Calculated properties

## rhombohedral B2NP(11-20) surface in R3m, slab thickness = 5.8 Å
PBEsol results
IP: 5.37 eV